First-principles data

rigid-ion Morse (force field) predicts that pyrochlore Sc₂Ge₂O₇ ((111) biaxial strain, ε = -1.6%) has a volume of 10 Å³/atom.